Calculated properties

rhombohedral ZnMn2SnO6 in R3, No. 146, no spin by LC-ωPBE (remark: doubtful: it includes the strain energy of another functional's geometry) => energy difference ΔE with respect to the ferromagnetically initialised state 2139 meV per Mn atom
orthorhombic MnW5 in Cmmm, No. 65, spins alternating (001) planes by r²SCAN (remark: doubtful: it includes the strain energy of another functional's geometry) => energy difference ΔE with respect to the ferromagnetically initialised state 187.3 meV per Mn atom
orthorhombic CdMnSSe in Pmm2, No. 25, spins alternating (110) planes by HSE06 (remark: doubtful: it includes the strain energy of another functional's geometry) => energy difference ΔE with respect to the ferromagnetically initialised state 20.03 meV per Mn atom
tetragonal Sc4WMn5 in P4/mmm, No. 123, spins alternating (100) planes by HSE06 (remark: doubtful: it includes the strain energy of another functional's geometry) => energy difference ΔE with respect to the ferromagnetically initialised state 17.71 meV per Mn atom
Mn2Pt10AsP in I4/mmm, no spin by LDA (remark: doubtful: it includes the strain energy of another functional's geometry) => energy difference ΔE with respect to the ferromagnetically initialised state 1376 meV per Mn atom
η-trimanganese dinitride, no spin by OFR2 (remark: doubtful: it includes the strain energy of another functional's geometry) => energy difference ΔE with respect to the ferromagnetically initialised state 337.1 meV per Mn atom
orthorhombic Mn2Pd4SiGe in Amm2, No. 38, spins alternating (110) planes by MS-B86bl (remark: doubtful: it includes the strain energy of another functional's geometry) => energy difference ΔE with respect to the ferromagnetically initialised state 53.71 meV per Mn atom
tetragonal MnGaGe in P4/nmm, No. 129, no spin by LDA (remark: doubtful: it includes the strain energy of another functional's geometry) => energy difference ΔE with respect to the ferromagnetically initialised state -104.2 meV per Mn atom
Y3MnAl3SiGe in P-6, no spin by r²SCAN (remark: doubtful: it includes the strain energy of another functional's geometry) => energy difference ΔE with respect to the ferromagnetically initialised state 755.8 meV per Mn atom
orthorhombic Sc2MnTeO8 in Cmmm, No. 65, no spin by r²SCAN => energy difference ΔE with respect to the ferromagnetically initialised state 1897 meV per Mn atom
Pd8Mn in I4/mmm, no spin by LDA (remark: doubtful: it includes the strain energy of another functional's geometry) => energy difference ΔE with respect to the ferromagnetically initialised state 1037 meV per Mn atom
MnBi2S4 in C2/m, spins alternating (001) planes by WC (remark: doubtful: it includes the strain energy of another functional's geometry) => energy difference ΔE with respect to the ferromagnetically initialised state -7.76 meV per Mn atom